Ag<sub>2</sub>HgSbTe<sub>4</sub> in I-42m, No. 121 / r2SCAN / crystallographic density D<sub>x</sub> 6.264 g cm⁻³ / mean nearest-neighbor separation 2.801 Å / a-axis length 6.569 Å / c-axis lattice parameter 12.88 Å / average Hg-site bond length (4 nearest neighbors) 2.864 Å
Mn<sub>2</sub>Ge<sub>4</sub>SeTe<sub>5</sub> in C2/m, No. 12 / PBEsol+DMFT (remark: not the ground state) / calculated E<sub>g</sub> 0.00 eV
Cs<sub>2</sub>PdF<sub>3</sub>Br in Amm2, No. 38, -1.5% biaxial strain in the (001) plane / PBEsol / calculated E<sub>g</sub> 1.56 eV
Mo<sub>2</sub>V<sub>2</sub>STe<sub>7</sub> in P3m1, No. 156, +1% uniaxial strain along [0001], other dimensions held / HSE06+D3(BJ) / magnetization M 0.18 μB per atom